Computed values

DFT-r2SCAN gives V<sub>3</sub>Al<sub>2</sub> (I4/mmm) a max. atomic moment of 1.97 Bohr magnetons, a μ_0M_s of 0.00 T, a magnitude of the spin polarisation of the Fermi-level density of states of 0.0 % and an E(lowest non-FM order) − E(FM) of -48.4 meV per magnetic atom.
DFT-r2SCAN predicts that LiMg<sub>4</sub>BiSb<sub>2</sub> (R-3m) has a crystallographic density D<sub>x</sub> of 4.44 g/cm3, a decomposition energy (negative if stable) of 22 meV per atom and an atomisation energy per atom of 2.48 eV atom⁻¹.
DFT-HSE06 gives ZnSnGeO5 (C2/c) a calculated minimum direct band gap of 3.83 eV, a crystallographic density D<sub>x</sub> of 5.38 g/cm3 and a decomposition energy (negative if stable) of 36 meV per atom.
r2SCANh gives KBi<sub>3</sub>O<sub>6</sub> (R3) a formation enthalpy of -1.23 eV atom⁻¹.